Simulation summary

* rhombohedral NbTaAg<sub>2</sub>O<sub>6</sub> (space group R3, no. 146): GGA-PBEsol theoretical band gap 1.7 eV
* Ga3Al3P5As (space group P3m1): RPBE theoretical band gap 1.4 eV
* tetragonal CuGeO<sub>2</sub> (space group P4/nmm, no. 129), pressurized to 2.5 GPa: SevenNet-l3i5 (machine-learned potential) volume 14 Å³/atom
* ZrTiCu2 (space group P4mm): GGA-PBEsol volume 15 Å³/atom